First-principles data

| Crystal | Space group | Case | Theory | Remark | Highest Γ-point phonon frequency [1/cm] |
|---|---|---|---|---|---|
| SrBaSb2O4Cl2 | Amm2 | - | DFT-r2SCAN | without LO-TO splitting | 603 |
| Cu2In | C2/c | -1.2% biaxial strain in the (010) plane | DFT-HSE06 | without LO-TO splitting | 207 |
| AlB2-type zirconium boride | - | +4.5% shear strain between [11-20] and [1-100] | DFT-HSE06 | without LO-TO splitting | 864 |
| La2RhSe | R-3m | - | DFT-PBEsol | without LO-TO splitting | 154 |
| Sn3CdZnO8 | Cm | +1.5% uniaxial strain along [010] | DFT-r2SCAN | without LO-TO splitting | 667 |
| AuCsTe | Cmcm | - | PBEsol+D3(BJ) | without LO-TO splitting | 202 |
| SnAlCu4 | F-43m | - | DFT-PBEsol | without LO-TO splitting | 332 |
| RhTa5 | C2/m | - | DFT-PBEsol | without LO-TO splitting | 192 |